DFT results

Within DFT-PBEsol, Ge replacing Sb (GeSb) (site 4 of 4) in CdIn₄SSb₄ (No. 8) (substitution level 1/12) is found to have an energy of substitution of 0.9 eV.
Within DFT-PBEsol, Pd replacing Nb (PdNb) in NbS (No. 156) (substitution level 1/18) is found to have an energy of substitution of 1.2 eV.
Within DFT (r2SCAN), Hg replacing Al (HgAl) in AlCoMn₂ (No. 216) (substitution level 1/8) (remark: doubtful: the run may have ended in a false, metastable or unconverged electronic or spin state) is found to have an energy of substitution of 2.0 eV.
Within DFT-PBEsol, Sb replacing Bi (SbBi) (3-fold site) in BiLuO₃ (No. 9) (substitution level 1/8) is found to have an energy of substitution of -0.2 eV.
Cd replacing In (CdIn) in ordered In₀.₅Ga₀.₅Sb (No. 21) (substitution level 1/8) was studied in PET-OMat-S (machine-learned potential), where its energy of substitution equals 0.1 eV.
Nb replacing Cr (NbCr) in AlCrMn (No. 107) (substitution level 1/9) was studied in DFT (r2SCAN), where its energy of substitution equals 0.3 eV.
Within DFT-PBEsol, Hg replacing In (HgIn) in InSSe (No. 14) (substitution level 1/8) is found to have an energy of substitution of 1.7 eV.
In replacing Mg (InMg) (14-fold site) in Ca₂Mg₃Y (No. 123) (substitution level 1/12) was studied in DFT (r2SCAN), where its energy of substitution equals -1.2 eV.